Computed values

At the r2SCAN+rVV10 level, a C atom (in C5H9N2, which has no bond to the surface; bonded to 3 H and N; C-N 1.46 Å) of reacted 1,3-dimethylimidazol-2-ylidene (turned into C5H9N2 (with H from the slab, with no bond to the surface)) on amorphous SiO₂ (OSiMe3: 2.1 nm⁻², OH: 2.1 nm⁻²) (surface coverage 0.69 nm⁻²) (remark: one small patch, and a learned potential made the glass; the surface is metastable, as it has a lower form; other products may be lower) shows an internuclear distance of the carbon-hydrogen bond of 1.09 angstrom and a height relative to the topmost heavy atom of the surface before adsorption of -2.6 angstrom. According to r2SCAN+rVV10, a C atom (bonded to 3 H and Ga; C-Ga 1.99 Å) of intact adsorbed GaMe3 on amorphous HfO2 with 6.7 F per nm² (coverage 0.84 per nm²) (remark: one small patch, and a learned potential made the glass; the surface is metastable, as it has a lower form) has an internuclear distance of the carbon-hydrogen bond of 1.09 angstrom and a height relative to the topmost heavy atom of the surface before adsorption of -0.7 angstrom. At the r2SCAN+rVV10 level, a C atom (bonded to 3 H and S) of intact adsorbed MeSO3H on (1̄11)-oriented monoclinic ZrO₂ after surface hydroxylation (4.5 × 10¹⁴ OH/cm² in bridging sites) (surface coverage 0.75 nm⁻²) (remark: at best metastable, as a reacted form is lower; a bond of the surface opens) shows an internuclear distance of the carbon-hydrogen bond of 1.09 angstrom, an internuclear distance of the carbon-sulfur bond of 1.75 angstrom and a height relative to the topmost heavy atom of the surface before adsorption of 2.9 angstrom. At the r2SCAN+rVV10 level, a C atom (bonded to H and 2 C, and to 2 Ru of the surface) of intact adsorbed Mo(C6H6)2 on adsorbate-free Ru(0001) (surface coverage 0.99 nm⁻²) (remark: partly dissociated, with a bond stretched by over 18%; at best metastable, as a reacted form is lower) shows an internuclear distance of the carbon-hydrogen bond of 1.11 angstrom, a shortest C–C bond length of 1.46 angstrom, a longest C–C bond of 1.47 angstrom, a d_min(C_ads–Ru_surf) of 2.34 angstrom, a longest C–Ru(surf) bond length of 2.56 angstrom and a height relative to the topmost heavy atom of the surface before adsorption of 1.9 angstrom.